Simulation summary

Formula  Space group  Case  Theory  Remark  Result
CuBSSe  Cc  -  PBEsol+D3(BJ)  -  mh* (harmonic average over directions) 0.406 m0
Rb2AsSnH  P21/m  -  DFT-r2SCAN  -  mh* (harmonic average over directions) 0.531 m0
Tl2ZnSnSe4  I-42m  -  r2SCAN+SOC  -  mh* (harmonic average over directions) 0.608 m0
Ga6PAs5  C2  -  PBEsol+D3(BJ)  -  mh* (harmonic average over directions) 0.091 m0
Re2SSeTe2  P-1  isolated sheet, 3 ML  optB88-vdW  -  mh* (harmonic average over directions) 1.155 m0
MgHgZn2Te4  I-4  -  DFT-r2SCAN  -  mh* (harmonic average over directions) 0.234 m0; Hill-averaged shear modulus GH 18.40 GPa; VRH Young's modulus 48.42 GPa; C11 59.96 GPa; C12 36.44 GPa; C13 36.03 GPa
Ca4Po3Te  Pm-3m  -  GAM  -  mh* (harmonic average over directions) 0.253 m0; Hill-averaged shear modulus GH 18.02 GPa; VRH Young's modulus 44.76 GPa; highest Γ-point phonon frequency of the simulation cell 129.4 cm⁻¹; formation energy referenced to the Fm-3m phases of CaPo and CaTe 6.371 meV atom⁻¹; polycrystalline Poisson's ratio ν (Hill average) 0.242
PbSn4S5  I4  -  DFT (LDA)  -  mh* (harmonic average over directions) 0.215 m0
Cs8S2TeSe  C2/m  -  DFT-r2SCAN  doubtful  mh* (harmonic average over directions) 2.385 m0
AlIn3Ga6P10  P1  -  optB88-vdW  -  mh* (harmonic average over directions) 0.224 m0
In6P2As3Sb  Pmm2  -  LAK  -  mh* (harmonic average over directions) 0.117 m0
Na7Ag5Sb4O16  P2  -  DFT-HSE06  -  mh* (harmonic average over directions) 1.693 m0